- titanium niobium germanide Ti5Nb5Ge6 (space group Amm2, orthorhombic), +2.4% uniaxial strain along [100]: DFT-PBEsol density of states within about 0.4 eV of the Fermi level 0.749 states/eV per atom, energy relative to the unstrained cell 8.152 meV/atom, uniaxial stress, positive in tension 6.535 GPa
- copper manganese antimonide CuMnSb (space group I-4m2, tetragonal): rSCAN density of states within about 0.4 eV of the Fermi level 0.196 states/eV per atom, largest spin moment on one atom 4.145 μB [experiment: CuMnSb (cubic, F-43m): ordered moment = 3.9 μB (for Mn, 4.2 K)]
- ThCr2Si2-type BaCo2As2, spins alternating (001) planes: DFT-PBE density of states within about 0.4 eV of the Fermi level 0.791 states/eV per atom, largest spin moment on one atom 0.443 μB, energy relative to the ferromagnetic start 2.45 meV per Co atom
- manganese iron arsenide MnFeAs (space group P4/nmm, tetragonal): DFT-PBEsol density of states within about 0.4 eV of the Fermi level 0.780 states/eV per atom, largest spin moment on one atom 3.132 μB [experiment: ordered moment = 3.6 μB (Cu2Sb type, for Mn, M(II) site, mainly Mn)]
- Fe15Co (space group Pm-3m): DFT-PBE density of states within about 0.4 eV of the Fermi level 0.875 states/eV per atom, spin polarisation near the Fermi level 25.89 %, largest spin moment on one atom 2.250 μB
- cobalt nickel boride CoNi2B3 (space group Amm2, orthorhombic): DFT (LDA) density of states within about 0.4 eV of the Fermi level 0.396 states/eV per atom
- LaB12Pb (space group P4/mmm, tetragonal), +2% biaxial strain in the (001) plane, other dimensions held: DFT-PBEsol density of states within about 0.4 eV of the Fermi level 0.103 states/eV per atom, energy relative to the unstrained cell 11.30 meV/atom, mean in-plane stress, positive in tension 8.583 GPa
- lanthanum ruthenium arsenide LaRu4As12 (space group Im-3, cubic), on the lattice of LaRu4P12: DFT-PBEsol density of states within about 0.4 eV of the Fermi level 0.185 states/eV per atom
- cobalt tungsten phosphide CoWP (space group Pnma, orthorhombic): WC density of states within about 0.4 eV of the Fermi level 0.636 states/eV per atom
- TaSi3C4 (space group P3m1), -0.8% uniaxial strain along [11-20]: DFT-PBEsol density of states within about 0.4 eV of the Fermi level 0.158 states/eV per atom, energy relative to the unstrained cell 1.005 meV/atom, uniaxial stress, positive in tension -3.125 GPa
- Sc2Fe17C3 (space group R-3m): revPBE density of states within about 0.4 eV of the Fermi level 0.997 states/eV per atom, spin polarisation near the Fermi level -6.33 %, largest spin moment on one atom 2.401 μB
- titanium niobium oxide TiNbO4 (space group Pca21, orthorhombic), -3.6% biaxial strain in the (100) plane, other dimensions held: DFT-PBEsol (remark: doubtful) density of states within about 0.4 eV of the Fermi level 0.483 states/eV per atom
- tantalum tungsten molybdenum selenide Ta2WMoSe8 (space group P3m1, trigonal), -1.5% uniaxial strain along [11-20]: DFT (LDA) density of states within about 0.4 eV of the Fermi level 0.363 states/eV per atom
- tantalum molybdenum sulfide TaMo3S8 (space group Imm2, orthorhombic), -1% uniaxial strain along [001]: PBE+D3(BJ) (remark: doubtful) density of states within about 0.4 eV of the Fermi level 0.232 states/eV per atom
- NbMo2ReS8 (space group P-6m2): DFT (LDA) density of states within about 0.4 eV of the Fermi level 0.410 states/eV per atom, largest spin moment on one atom 0.010 μB
- Re2WMoTe8 (space group Pm), at 1.5 GPa: PBE+D3(BJ) density of states within about 0.4 eV of the Fermi level 0.410 states/eV per atom
- zirconium niobium nitride ZrNb7N8 (space group Cmmm, orthorhombic): DFT-PBEsol density of states within about 0.4 eV of the Fermi level 0.452 states/eV per atom
- tantalum tungsten molybdenum sulfide TaWMo2S8 (space group P3m1, trigonal): GFN1-xTB (tight binding) (remark: doubtful: it relaxed to a cell whose proportions differ from the given one's by over 8%) density of states within about 0.4 eV of the Fermi level 0.223 states/eV per atom, shear modulus (Hill average) 26.25 GPa, Young's modulus (Hill average) 68.41 GPa, elastic constant C11 162.7 GPa, elastic constant C12 44.15 GPa, elastic constant C13 13.06 GPa
- Ag4C2N3F3 (space group P-62m, hexagonal): PBE+D3(BJ) density of states within about 0.4 eV of the Fermi level 0.451 states/eV per atom
- Ti2SSe2Te (space group P3m1, trigonal): r2SCAN+D3(BJ) density of states within about 0.4 eV of the Fermi level 0.436 states/eV per atom
- gold indium telluride AuInTe2 (space group P-6m2, hexagonal): DFT-PBEsol density of states within about 0.4 eV of the Fermi level 0.491 states/eV per atom
- ZrMo3S8 (space group Pmm2): DFT (LDA) (remark: doubtful: the average over energy may be far from the value at the Fermi level itself, and can even change the other way) density of states within about 0.4 eV of the Fermi level 0.311 states/eV per atom
- Co (space group Fm-3m), no spin: rSCAN density of states within about 0.4 eV of the Fermi level 2.087 states/eV per atom
- zinc iron selenide ZnFeSe2 (space group P-4m2, tetragonal), +1% uniaxial strain along [001]: rev-vdW-DF2 (remark: doubtful) density of states within about 0.4 eV of the Fermi level 0.750 states/eV per atom